First-principles data

Crystal & Space group & System & Theory & Remark & Electronic density of states near the Fermi level (within about 0.2 eV) [states/eV per atom] \\
\hline
tetragonal GaZnCuIr(100) slab & No. 119 & d_slab = 5.7 Å & vdW-DF-C09 & doubtful & 0.425 \\